Computed values

Task: estimate the DFT-r2SCAN result for KTbTe4 (P4/nbm).
Answer: incompressibility 29 GPa